Compound & Case & Functional & Remark & Length of the new O-Zn bond in the product [Å] \\
\hline
surface-fluorinated wurtzite ZnO(10-10), θ(F) = 11.9 nm⁻² & ligand transfer F* + Zn(acac)2 → acac* + ZnF(acac), which hands acac to a top Zn atom (originally bonded to 4 F and 1 O), 1.34 nm² surface cell & r2SCAN+rVV10 & the surface is metastable, as it has a lower form & 2.04 \\